Simulation summary

[r2SCAN+U shifted to the HSE06 gap] Ba2VSi2O8 in P4bm: long-wavelength refractive index = 1.74, optical permittivity ε_opt = 3.01, refractive index at a wavelength of 589 nm = 1.76, birefringence in the long-wavelength limit = 0.071, birefringence at 589 nm = 0.075, constringence = 55
[r2SCAN shifted to the HSE06 gap] KRuAsO6 in P312, no. 149: calculated onset–gap separation (E_onset − E_gap) = 0.01 eV, direct optical absorption onset E_onset at 10 μm⁻¹ = 1.70 eV, optical absorption coefficient for vertical transitions at a wavelength of 589 nm = 23 per μm, maximum theoretical PV efficiency for a 0.5-micrometer-thick absorber (direct absorption only) = 26.0 %
[r2SCAN+rVV10] CaRhSb2 in R3m, no. 160, Mössbauer hyperfine parameters of 121Sb: mean IS (vs. InSb) = 0.54 mm/s
[r2SCAN+rVV10] Rb2TbErTe4 in P2/m, no. 10: volume per atom = 36.5 Å^3/atom